First-principles data

hydroxylated rutile SnO2(110), with 4.7 terminal OH and 4.7 bridging OH per nm², after replacing 0.8 OH per nm² by Cl, A = 1.29 nm² per surface cell by r2SCAN+rVV10 (remark: from a provisional projection; sensitive to the slab's thickness) => ⟨ICOHP⟩ of Cl–Sn bonds, added Cl bound to 1 Sn -4.66 eV, mean ICOBI per Cl–Sn bond, added Cl with 1 Sn neighbours 0.61